Simulation summary

| Crystal | Symmetry | Theory | CIELAB lightness L* | CIE a* | CIELAB yellow-blue coordinate b* | CIELAB chroma |
|---|---|---|---|---|---|---|
| Al4Au3Sr | P4/mmm, tetragonal | r2SCAN meta-GGA | 82 | 5 | 24 | 25 |
| Ti5Si2Bi2 | Cmce | r2SCAN meta-GGA | 73 | 0.00 | 3 | 3 |
| Ge3OZr5 | P63/mcm, hexagonal | r2SCAN meta-GGA | 73 | 1 | -1 | 2 |
| SrCo2Al9 | P6/mmm | r2SCAN meta-GGA | 82 | -2 | 3 | 4 |
| ZrTi2SnC | P4/mmm | r2SCAN meta-GGA | 75 | -3 | 3 | 4 |
| RhSb2Sc6 | P-62m, hexagonal | r2SCAN meta-GGA | 67 | 6 | -2 | 6 |
| CuSi2Zr | P4/nmm, tetragonal | r2SCAN meta-GGA | 77 | 0.00 | 2 | 2 |
| BaPdAlSi2 | I-4m2 | r2SCAN meta-GGA | 76 | -3 | 1 | 3 |
| AgMg2Ni2Zn5 | P4/mbm, tetragonal | r2SCAN meta-GGA | 82 | 5 | -2 | 6 |
| DyPdSn | Pnma, orthorhombic | r2SCAN meta-GGA | 72 | 4 | 6 | 8 |
| hexagonal Mg2Ni | - | r2SCAN meta-GGA | 80 | 1 | -8 | 8 |
| Li6CdIn | Amm2 | r2SCAN meta-GGA | 85 | 3 | 0.00 | 3 |